| Crystal | Space group | Method | Remark | Energy of mixing from Ga4Al3N5P2 and Ga4Al3N5As2 in the Cm structure [meV/atom] |
|---|---|---|---|---|
| Al3 As1 Ga4 N5 P1 | No. 8 | HSE06 | doubtful: it includes the strain energy of another functional's geometry | 2.524 |